First-principles data

gaseous Hf(NMe2)4(NHMe2)
functional: PBE0-D3(BJ)
minimum Hf-N distance from the central atom to a ligand: 2.055 Å
d_max(Hf-N), center to ligand: 2.528 Å
IAO partial charge of the central Hf atom: 1.36 e
central-atom Hf charge from Bader charge analysis: 2.49 e